Simulation summary

Al<sub>6</sub>GaBP<sub>8</sub> [#119], neutral B<sub>P</sub> (next to 3 Al and 1 Ga), cell size N<sub>atoms</sub> = 32
functional: r2SCAN+D4
computed largest E<sub>g</sub> near the Fermi energy: 1.062 eV
computed HOMO-LUMO gap: 0.000 eV

InGa<sub>2</sub>Al<sub>3</sub>N<sub>6</sub> [#6], neutral N<sub>Al</sub> (site 3 of 3), cell size N<sub>atoms</sub> = 24
functional: PBEsol
computed largest E<sub>g</sub> near the Fermi energy: 0.847 eV
computed HOMO-LUMO gap: 0.847 eV